DFT results

Task: estimate the MS-PBEl result for the neutral Ta vacancy (11-fold site) in Ta5AlSi2 (tantalum aluminum silicide) [I4/mcm] (32 atoms per supercell).
Answer: density of states within about 0.4 eV of the Fermi level 0.408 states/eV per atom

Task: estimate the AM05+SOC result for PdSe2 [Pa-3].
Answer: density of states within about 0.4 eV of the Fermi level 0.573 states/eV per atom

Task: estimate the r2SCAN meta-GGA result for a neutral Ta-on-W antisite in intermetallic TaNbWMo [Cmm2] (36 atoms per supercell) (remark: doubtful).
Answer: density of states within about 0.4 eV of the Fermi level 0.708 states/eV per atom

Task: estimate the r2SCAN meta-GGA result for intermetallic Ta3NbW8 [Cm].
Answer: density of states within about 0.4 eV of the Fermi level 0.457 states/eV per atom, shear modulus (Hill average) 126.2 GPa, Young's modulus (Hill average) 328.6 GPa, energy of mixing from TaW2 and NbW2 in the Cmcm structure 0.287 meV/atom, Poisson's ratio (Hill average) 0.301 and longitudinal speed of sound in a polycrystal 5.013 km/s

Q: What does mBEEF give for a neutral Al vacancy in Ca2AlO4 [I4/mmm] (35-atom cell)?
A: The density of states within about 0.4 eV of the Fermi level is 0.678 states/eV per atom.

Q: What does HSE06 hybrid DFT give for the neutral Ta vacancy in Ti4TaN4 (titanium tantalum nitride) [I4/m] (36 atoms per supercell)?
A: The density of states within about 0.4 eV of the Fermi level is 0.287 states/eV per atom.

Task: estimate the optB88-vdW result for the neutral Rh vacancy (site 1 of 3) in intermetallic Ti4Rh5Cu [P4/mmm] (40 atoms per supercell).
Answer: density of states within about 0.4 eV of the Fermi level 0.804 states/eV per atom

Task: estimate the rMS-RPBEl result for TiTa3Nb2C3 (titanium tantalum niobium carbide) [P3m1].
Answer: density of states within about 0.4 eV of the Fermi level 0.502 states/eV per atom

Task: estimate the HSE06+D3(BJ) result for Hf1 Sb1 Se4 [C2/m].
Answer: density of states within about 0.4 eV of the Fermi level 0.240 states/eV per atom

Task: estimate the AM05 result for Pt substituting for Nb (12-fold site) in Nb5Se4 [I4/m] (20% Pt).
Answer: density of states within about 0.4 eV of the Fermi level 0.578 states/eV per atom

Task: estimate the r2SCAN meta-GGA result for Sc substituting for Ti (site 1 of 2) in Ti4MoC5 [R-3m] (1 in 16).
Answer: density of states within about 0.4 eV of the Fermi level 0.224 states/eV per atom

Task: estimate the HSE12 result for intermetallic Ag2Cu3 [P4_2/m].
Answer: density of states within about 0.4 eV of the Fermi level 0.216 states/eV per atom

Task: estimate the r2SCAN meta-GGA result for the neutral In vacancy in intermetallic AgZnIn [P3m1] (27 atoms per supercell) (remark: doubtful).
Answer: density of states within about 0.4 eV of the Fermi level 0.316 states/eV per atom

Q: What does optB86b-vdW+U give for Ga replacing Mg in spinel Mg2VO4 (on 1 of 8 sublattice sites)?
A: The density of states within about 0.4 eV of the Fermi level is 0.126 states/eV per atom, the spin polarisation near the Fermi level is 99.98 %, the net spin moment of the cell is 4.999 μB and the largest spin moment on one atom is 1.446 μB.

Task: estimate the HSE06 hybrid DFT result for intermetallic HfPt7 [C2/m].
Answer: density of states within about 0.4 eV of the Fermi level 0.594 states/eV per atom

Q: What does HSEsol give for S replacing N in Mo3Ni2N (molybdenum nickel nitride) [P4_132] (on 1 of 4 sublattice sites)?
A: The density of states within about 0.4 eV of the Fermi level is 0.420 states/eV per atom.